{"compound": "MoRu6Co", "space_group": "Cmm2", "method": "MACE-MPA-0 (machine-learned potential)", "atomic volume [Å³ per atom]": 13.8}
{"compound": "HfZrTiNi4As3P", "space_group": "Pm", "system": "+1% (001) biaxial strain", "method": "r2SCAN", "atomic volume [Å³ per atom]": 15.3}
{"compound": "Ga3AlPSb3", "space_group": "R3m", "system": "+1% (0001) biaxial strain", "method": "r2SCAN", "atomic volume [Å³ per atom]": 27.2}
{"compound": "Ti3AlTe6", "space_group": "R-3", "method": "PBEsol", "atomic volume [Å³ per atom]": 24.2}
{"compound": "BaAgCuBi2", "space_group": "P4/nmm", "method": "HSE12", "atomic volume [Å³ per atom]": 27.4}
{"compound": "HfZrPt12In2", "space_group": "I4/mmm", "system": "+3% (110) biaxial strain", "method": "PBEsol", "atomic volume [Å³ per atom]": 16.3}
{"compound": "V3MnGa2C2", "space_group": "P-3m1", "system": "P-3m1 atomic arrangement with 0% mixed pairs", "method": "PET-OMat-S (machine-learned potential)", "atomic volume [Å³ per atom]": 11.8}
{"compound": "ScAgZrSe4", "space_group": "Imma", "method": "r2SCAN", "atomic volume [Å³ per atom]": 25.3}
{"compound": "InGa3B4Se8", "space_group": "P3m1", "method": "HSE06+D3", "atomic volume [Å³ per atom]": 20.7}
{"compound": "Pd7Al3", "space_group": "C2/m", "system": "-0.8% (010) biaxial strain", "method": "MEAM (force field)", "atomic volume [Å³ per atom]": 13.7}
{"compound": "SrY2H8", "space_group": "P4/mmm", "method": "vdW-DF-C09", "atomic volume [Å³ per atom]": 14.4}
{"compound": "LiSr2AuO4", "space_group": "P4/mmm", "method": "B3PW91", "atomic volume [Å³ per atom]": 14.1}